With DFT-LDA, we obtain for Ga3BP4 [#115] a V/N of 17.7 Å3/atom.